First-principles data

According to DFT (r2SCAN), rhombohedral Hg1 O3 Pb1 (R32, No. 155) (+1% biaxial strain in the (0001) plane) (remark: doubtful) has an average DOS within approximately ±0.2 eV of the Fermi level of 0.091 states/eV per atom. According to DFT (LDA), orthorhombic Ga1 In2 P3 (Imm2, No. 44) (-1.6% uniaxial strain along [001]) has a calculated min. direct gap of 0.685 eV. At the DFT (PBEsol) level, orthorhombic Ag5 Cu1 Sn2 (Pmm2, No. 25) shows a lattice constant a of 4.688 angstrom, a b lattice parameter of 5.808 angstrom, a unit cell dimension c of 5.141 angstrom, a mass per unit volume of 9.969 g/cm3 and an average nearest-neighbour interatomic distance of 2.861 angstrom. At the DFT (r2SCAN) level, trigonal Bi2 Sb2 Sn1 Te7 (P-3m1, No. 164) (at 1.5 GPa) (remark: doubtful: the gap is so narrow that the bands may be crossed or inverted) shows a calculated min. direct gap of 0.071 eV. At the TPSS level, Hf3N2O3 (Cmcm) shows a calculated electronic band gap of 3.42 eV. At the DFT (PBE) level, trigonal Bi1 Cl1 Mn2 (P3m1, No. 156) shows a maximum site-projected spin moment of 4.102 μ_B. At the DFT (PBEsol) level, trigonal ordered CdS0.5Te0.5 (P3m1, No. 156) shows a lowest zone-center optical phonon frequency (negative if imaginary) of 28.19 cm⁻¹. According to DFT (PBEsol), hcp rubidium has a mass per unit volume of 1.643 g/cm3, an average nearest-neighbour interatomic distance of 4.926 angstrom, a lattice constant a of 4.926 angstrom, a unit cell dimension c of 8.220 angstrom and an average Rb-site bond length (12 nearest neighbors) of 4.962 angstrom. When Rb (cubic, Im-3m) is measured, the density is 1.53 g/cm³. According to optB88-vdW, trigonal Mo1 Se3 Te1 Zr1 (P3m1, No. 156) has a V/N of 25.0 Å³ per atom. At the r2SCAN+rVV10 level, trigonal S5 Se1 Sn3 (P3m1, No. 156) shows a calculated electronic band gap of 1.13 eV. According to DFT (LDA), tetragonal yttrium nickel borocarbide (I4/mmm, No. 139) (at 9 GPa) has an average DOS within approximately ±0.2 eV of the Fermi level of 0.448 states/eV per atom. According to HSE06@PBE, orthorhombic aluminium oxychloride (Pmmn, No. 59) (+1% uniaxial strain along [100]) has a calculated min. direct gap of 7.466 eV.